First-principles data

1. amorphous InGaZnO4 (cooled at 270 K/ps), O atom (bonded to 2 In and 1 Zn; 3.75 Å from the defect) at interstitial H (charge -1; as a hydroxyl; nearest metals In at 2.6 Å, In at 2.7 Å, Ga at 2.8 Å, In at 2.8 Å and In at 3.0 Å): HSE06 on r2SCAN geometries (remark: such values missed their lab check; a learned potential made the glass; metals trap two of the electrons, and in HSE06 such forms are almost never as stable as charge +1; includes a lasting rearrangement of the glass) ¹⁷O quadrupolar coupling constant C_Q 4.79 MHz